Simulation summary

| compound | space group | case | method | remark | result |
|---|---|---|---|---|---|
| Ir(111), with a quarter layer of O in fcc hollows (2×2) | - | Cl atom (bonded to 2 Ir of the surface) of reacted SiMeCl3 (split into CH3Cl2Si (on Ir and O) and Cl (on Ir)), coverage 0.98 per nm² | RPBE ΔSCF on r²SCAN+rVV10 geometries | not checked against measurements; other products may be lower | core-level Cl 2p3/2 binding-energy shift (relative to Cl bonded to Si in gaseous SiMeCl3, after adding the adsorbate-free surface's work function) -2.53 eV |
| gas-phase reaction Ru(cyclo[CHCHCHCHN])(EtCp) + Si(OH)4 → Ru(OSi(OH)3)(EtCp) + cyclo[CHCHCHCHNH] | - | second reactant: a molecular model of a silanol, in a model with no Si-H; surface modeled: silica | ωB97X-D3(BJ) | the new group bends back onto the metal, which a surface may not allow | Δ_rS(298 K, 1 bar) 7.9 J/(mol K); zero-point energy correction to the reaction enthalpy 1.8 kJ/mol |
| ligand-exchange reaction WOCl₄ + SiH₃N(CH₃)₂ → WO(N(CH₃)₂)Cl₃ + SiH₃Cl in the gas phase | - | - | PBE0-D3(BJ)//ωB97X-D3(BJ) | not checked against measurements | heat of reaction ΔH at 298 K -67.3 kJ/mol |
| gas-phase reaction Lu(OH)3 → Lu(OH)2 + OH | - | - | r²SCAN-D4//PBE0-D3(BJ) | not checked against measurements | ΔH_diss(298 K) of the bond 487.8 kJ/mol |
| a-Si₃N₄ with 4.3 NH₂/nm² and 4.3 NH/nm² | - | benzaldehyde adsorbed, surface cell area 1.16 nm² | transition-state theory on rev-vdW-DF2//r²SCAN+rVV10 | not checked against measurements; one patch of a glass that a learned potential made; the slab has a lower form | Arrhenius E_des for intact molecular desorption at 250 °C 0.61 eV; log10 of the first-order rate constant for molecular desorption in s⁻¹ at 150 °C 9.9; log10 of the first-order rate constant for molecular desorption in s⁻¹ at 250 °C 11.3; log10 of the first-order rate constant for molecular desorption in s⁻¹ at 350 °C 12.3; log10 of the first-order rate constant for molecular desorption in s⁻¹ at 450 °C 12.9 |
| the aqueous cleavage of the Ge-Si bond of GeH(SiH3)(OH)-SiH3 (a cluster model of SiGe) by water | - | 3 further explicit waters, in pure water, direct path with no adduct | r²SCAN-D4/SMD//B3LYP-D4 | this method missed its lab check; the change with temperature is unreliable; ωB97M-V's barriers for Ge and SiGe are far above those from measured etch rates | log10 of the reaction rate per bond in 1/s from the Eyring equation for pure water at 80 °C -12.1; log10 of the reaction rate per bond in 1/s from the Eyring equation for pure water at 160 °C -8.9 |
| aqueous-phase Si–H hydrolysis of SiH₃-H by H2O | - | direct reaction in pure water with 3 more waters included explicitly, no intermediate adduct | r²SCAN-D4/SMD//B3LYP-D4 | this method missed its lab check; the change with temperature is unreliable | log10 of the reaction rate per bond in 1/s from the Eyring equation for pure water at 80 °C -4.7; log10 of the reaction rate per bond in 1/s from the Eyring equation for pure water at 160 °C -2.8 |
| a 3-atom Co cluster on bare tetragonal W2N(001), of the β-Mo2N type | - | lowest form found, including any reaction with the surface | RPBE | the same calculation in r2SCAN+rVV10 missed its lab check; it reacts with the surface, and a lower structure may well be missing; its magnetic state differs between methods; the surface is metastable, as it has a lower form | energy gain per atom on clustering of isolated adatoms (positive if clustering is favorable) 0.12 eV; formation energy per atom relative to the bulk metal -0.18 eV; binding energy per atom relative to free atoms (positive = bound) 4.53 eV |
| free-standing monolayer GaSe | - | - | HSE06 hybrid DFT | such values missed their lab check | VBM w.r.t. vacuum -6.31 eV |
| monoclinic Al₇GaN₈ | Cm, No. 8 | molybdenum at the gallium position (Mo_{Ga}), atomically ordered alloy | DD-RSH-CAM | less sure for a partly filled d or f shell | (0/−) level relative to the valence band maximum 4.75 eV; (0/−) level's depth below the conduction band minimum 1.24 eV; (−/2−) level relative to the valence band maximum 5.62 eV; (−/2−) level's depth below the conduction band minimum 0.37 eV |
| a free-standing (101) film of 8 cation layers cut from polar orthorhombic (Pca21) ZrO2 | - | polar axis c, 1×2 cell, with 3 × (OH⁻ added on the positive face and H⁺ added on the negative face) per 74 Å² cell | one-shot HSE06 on r²SCAN+rVV10 orbitals and geometries | not checked against measurements; sensitive to the arrangement of H | ionisation potential shift relative to the clean slab (measured from the bulk valence band maximum, averaged over the two faces) -0.79 eV |
| am-Al₂O₃ with a surface OH concentration of 7.2 per nm² | - | O atom (bonded to H and C, and to Al of the surface) of intact adsorbed iPrOH, coverage = 0.90/nm2 | HSE06 ΔSCF on r²SCAN+rVV10 geometries | not checked against measurements; one small patch, and a learned potential made the glass; the surface is metastable, as it has a lower form | core-level O 1s binding-energy shift (relative to O bonded to H and C in gaseous iPrOH) 0.98 eV |
| bare Ge(100) slab with p(2×2) dimer buckling | - | reacted BCl3 (split into BCl2 (on Ge) and Cl (on Ge)), coverage = 0.78/nm2 | r²SCAN on r²SCAN+rVV10 geometries | other products may be lower | vacuum-level shift upon adsorption (vs. the adsorbate-free surface) 0.30 eV |
| t-ZrO₂:Zn (P42/nmc) with 9.38% Zn on the cation sublattice and 4.69% charge-compensating V_O on the O sublattice | - | σ = 0, single SQS configuration, Zr₂₉Zn₃O₆₁ | r²SCAN+rVV10 | the tetragonal cell is distorted, and is tetragonal only on average | cell volume per cation 33.47 Å3 |
| the aqueous reaction H3PO4 + Si(OSiH3)3(OP(O)(OH)2) → Si(OSiH3)2(OP(O)(OH)2)2 + SiH3(OH) | - | undissociated molecules at 1 mol/L in pure water, no explicit solvent | ωB97M-V/C-PCM//B3LYP-D4 | checked against only a few measurements | ΔG of reaction (25 °C) -11.6 kJ/mol |
| nickel cluster (n = 6) on a bare TiN(111) substrate with an titanium-terminated surface | - | most stable cluster geometry obtained, surface reaction not included | r²SCAN+rVV10 | this method missed its lab check; the slab's magnetism may be an artefact | formation energy per atom relative to the bulk metal -0.01 eV; binding energy per atom relative to free atoms (positive = bound) 4.86 eV; splitting energy into 4-atom + 2-atom adsorbed clusters 0.92 eV; splitting energy into 3-atom + 3-atom adsorbed clusters 0.72 eV |
| InGaZnO₄ (amorphous, low density, 5.24 g/cm³) | - | O atom (bonded to 2 In and 1 Zn; 4.00 Å from the defect) at an O vacancy holding two H (charge +2; as one H on metal and a hydroxyl; the missing O was bonded to 2 Ga and 1 Zn; nearest metals Ga at 1.8 Å, Zn at 2.0 Å, Ga at 2.7 Å, Zn at 3.1 Å and Zn at 3.6 Å) | LAK on r²SCAN geometries | such values missed their lab check; a learned potential made the glass | ¹⁷O C_Q -2.73 MHz |
| single Hf-for-Co substitution 3.8 Å under the terminating Si plane of CoSi₂(111) | - | Hf moves off-site on relaxation | r²SCAN+rVV10 on rescaled rev-vdW-DF2 geometries | the same calculation in rev-vdW-DF2 missed its lab check on pure metals; the thin clean slab is slightly more stable with its upper planes slid; a host atom moved far off its site | incorporation energy of Hf in place of Co with respect to crystalline Hf and ferromagnetic crystalline Co 1.89 eV |
| (101̄0)-oriented AlN whose outermost Al atoms each carry one NH₂ and whose outermost N atoms each carry one H | - | Cl atom (in Cl3Hf; bonded to Hf; accepting an H bond from N; one of 3 alike) of the adsorbed product of the step N-H* + HfCl4 → N-HfCl3* + HCl, coverage = 1.08/nm2 | r²SCAN ΔSCF on r²SCAN+rVV10 geometries | not checked against measurements; the product may have lower forms | Cl 2p3/2 binding energy shift relative to Cl bonded to Hf in gas-phase HfCl₄ -3.38 eV; initial-state contribution to the Cl 2p3/2 core-level shift relative to Cl bonded to Hf in gas-phase HfCl₄ -2.28 eV; Cl 2p3/2 final-state shift (screening part only) vs. Hf-bonded Cl in HfCl₄(g) -1.10 eV |
| 4L-WS₂ in the AbA-BcB-CbC-BcB configuration | - | site order: bottom to top, uppercase = anion | rev-vdW-DF2 with spin-orbit coupling | not checked against measurements | valence band maximum at the Γ point with respect to the top-surface vacuum level -5.391 eV; proportion of the valence-band-edge state localised in layer 1 from the bottom 9 %; proportion of the valence-band-edge state localised in layer 2 from the bottom 40 %; proportion of the valence-band-edge state localised in layer 3 from the bottom 41 %; proportion of the valence-band-edge state localised in layer 4 from the bottom 10 %; conduction-band minimum (CBM) located 0.53 of the way from Γ to K, measured from the upper-surface vacuum level -4.362 eV |
| bare ruthenium(0001) | - | reaction [C4H10O3P]H* + RuCp2 → [C4H10O3P]Ru(C5H5)* + CpH (RuCp2 = bis(cyclopentadienyl)ruthenium) at a full inhibitor layer of butylphosphonic acid (bound by BuPO3H2 → PC4H10O3* + ½ H2; 5.7 per nm²), less one molecule per cell,, supercell area 1.57 nm², p_gas = 10 Pa | transition-state theory on optB88-vdW//r²SCAN+rVV10 | not checked against measurements; from a constrained structure, not a true saddle; the reference layer relaxed to a lower form; with estimated vibrations | base-10 logarithm of the unimolecular rate constant from the adsorbed state in s⁻¹ at 250 °C -18.8 |
| a Si dangling bond (backed by three Si) near the interface of Hf0.5Zr0.5O2/SiO2 on Si(001) | - | 0.6 Å into the Si from interface 1, the upper (001) face of Si against SiO2 | HSE06 hybrid DFT | one site in one model | net spin magnetic moment in charge state +1 0.00 μB; nearest-neighbor distance of the Si atom, to Si, charge state +1 2.3 angstrom; IAO charge of the Si atom, charge state +1 0.18 e |
| bare copper(111) | - | reaction Si2Cl6 → Si(SiCl3)Cl2* + Cl* at a full inhibitor layer of butanethiol (bound by BuSH → C4H9S* + ½ H2; 6.1 per nm²), supercell area 1.48 nm², p_gas = 10 Pa | transition-state theory on rev-vdW-DF2//r²SCAN+rVV10 | not checked against measurements; a surface atom is drawn up, over an unknown barrier; from a constrained structure, not a true saddle; its electronic state is in doubt; the final products' energy is unknown; with estimated vibrations | log10(r_net / s⁻¹) per site at 250 °C, competing reactions neglected -21.2; log10(r_net / s⁻¹) per site at 400 °C, competing reactions neglected -16.5; log10(r_net / s⁻¹) per site at 550 °C, competing reactions neglected -13.5 |
| (111) surface of silicon with one H atop every top-layer Si atom | - | etch step H2O2(g) → H2O (near the surface, with no covalent bond to it) + O (on a further Si and a further H), with the surface's Si-H parted (the first reaction of H2O2 near the Si-H end group's bond of (*Si)3SiH), 1.15 nm² supercell | transition-state theory on RPBE//r²SCAN+rVV10 | r2SCAN+rVV10 missed its lab check on barriers; another bond may react more easily | common logarithm of the reaction frequency per free site in s⁻¹ at 25 °C, gas supplied at 1 Torr -10.9; common logarithm of the reaction frequency per free site in s⁻¹ at 250 °C, gas supplied at 1 Torr -4.8; common logarithm of the reaction frequency per free site in s⁻¹ at 600 °C, gas supplied at 1 Torr -1.4 |